Simulation summary

Ca$_3$Zn$_8$In$_3$ [#12] / r2SCAN+SOC / D(E) averaged from about 0.4 eV below to about 0.4 eV above E$_F$: 0.352 states/eV per atom
SiGe$_3$C$_4$ [#38] / GFN1-xTB (tight binding) / isotropic aggregate V$_P$: 7.768 km/s / S-wave velocity of the polycrystalline material: 4.436 km/s / Debye characteristic temperature from elastic data: 628.7 K
MnCo$_2$Al, film with its surfaces parallel to the (110) planes, ~10 Å thick, outermost Al replaced by Zn / hybrid DFT (HSE06) / net magnetic moment μ: 1.53 Bohr magnetons per atom
In$_3$AlSb$_4$ [#2], neutral Sb vacancy (next to 2 Al and 4 In), 32-atom supercell / r2SCAN+SOC / D(E) averaged from about 0.4 eV below to about 0.4 eV above E$_F$: 0.460 states/eV per atom
Ti2MoCu [Fm-3m], (110) surface, 6.5 Å film / PET-OMAD-S (machine-learned potential) / specific surface energy: 2.18 J m-2
CsLiCdO$_2$ [#2], (010) slab, 11.2 Å thick / DFT (r2SCAN) / ionization potential: 3.75 eV
Na2SrO2 [P-3m1], (11-20) surface, 7.5 Å film / HISS+SOC / electron affinity (EA): 1.16 eV
TaPt$_9$Cu$_2$ [#123], Mo at the Ta position, 1/4 substitution / DFT-PBEsol / substitution energy: 1.87 eV
Ba$_3$In$_2$Bi$_4$, film with its surfaces parallel to the (010) planes, about 7 Å thick, orientation given in the ordered crystal's axes, with aluminum in place of the outermost indium / hybrid DFT (HSE06) / electron affinity (EA): 2.86 eV
Zr5Ru [P4/mmm], (110) surface, 6.9 Å film / hybrid DFT (HSE06) / D(E) averaged from about 0.2 eV below to about 0.2 eV above E$_F$: 0.922 states/eV per atom
Heusler HfPd$_2$Sn [#225] / MACE-MPA-0 (machine-learned potential) / lowest optical-branch frequency at the BZ center (negative for an imaginary mode): 96.56 cm⁻¹
Bi2Te3-type In$_2$Te$_3$ [#166], Ga at the In position, 1/14 substitution / BEEF-vdW / D(E) averaged from about 0.4 eV below to about 0.4 eV above E$_F$: 0.378 states/eV per atom
Be12Pd [I4/mmm], neutral Pd vacancy, 52-atom cell, Be-rich / DFT-PBEsol / E$_{form}$: 3.00 eV
LaAg2Al2 [I4/mmm] / r2SCAN+D4 / mean atomic volume: 21.3 Å³ per atom
FeCoSn$_4$ [#97], (100) slab, 12.6 Å thick / DFT (r2SCAN) / net magnetic moment μ: 0.56 Bohr magnetons per atom
Ca$_2$Au$_3$Ga$_4$Al [#115], neutral Ca vacancy, 30-atom supercell / DFT (r2SCAN) / average outward relaxation of the first-neighbor shell around the defect: -0.008 Å / maximum atomic displacement in the host lattice: 0.109 Å
Ba$_2$IrCuO$_6$ [#225], Ag at the Cu position, 1/4 substitution / DFT (r2SCAN) (remark: doubtful) / substitution energy: 1.59 eV
Nb$_3$Rh [#225], (110) slab, 9.0 Å thick / DFT (LDA) / workfunction: 4.76 eV
Co$_3$Pd$_2$ [#194] / PBEsol+DMFT / maximum dynamically screened moment of a d shell in the paramagnetic state: 1.685 Bohr magnetons / max. instantaneous d moment: 1.916 Bohr magnetons
Au$_2$Ag$_7$Ga$_2$ [#12], (010) slab, 12.0 Å thick / DFT-PBEsol / calculated band gap: 0.00 eV
Hf$_3$RhCo$_2$ [#65], (100) slab, 4.5 Å thick / DFT (r2SCAN) / workfunction: 3.85 eV
TaMo$_3$ [#71] / optB88-vdW / D(E) averaged from about 0.4 eV below to about 0.4 eV above E$_F$: 0.526 states/eV per atom
Sr$_2$FeAuO$_6$ [#148], Ca at the Sr position, 1/6 substitution / r2SCAN+rVV10 (remark: not the ground state) / calculated occupied-unoccupied gap: 0.070 eV
Mn$_2$Al [#139] / DFT (r2SCAN) / ΔE$_f$: 0.00 eV atom⁻¹